Simulation summary

formula & symmetry & functional & mean electron effective mass [electron masses] \\
\hline
S2V & Fmm2, no. 42 & r2SCAN+rVV10 & 1.80 \\